1. Ti8CN7 in Fm-3m, (100) surface: r²SCAN (remark: on the Ti4CN3 side of (100), N next to Ti, H to C and Ti) NH3 dissociation barrier relative to the adsorbed molecule at the r2SCAN level 0.97 eV, dissociative adsorption barrier of gas-phase NH3 (r2SCAN) 0.27 eV, r2SCAN transition-state energy for NH3 dissociation 0.272 eV